{"compound": "SiC", "space_group": "P-6m2, No. 187", "method": "PBEsol", "formation energy [eV/atom]": 0.96, "expt.": "SiC (cubic, beta, F-43m): formation enthalpy = -0.338 eV/atom (298.15 K)"}
{"compound": "Ti3ZrSi2Ge2", "space_group": "Pm, No. 6", "method": "PET-OMat-S (machine-learned potential)", "formation energy [eV/atom]": -0.70}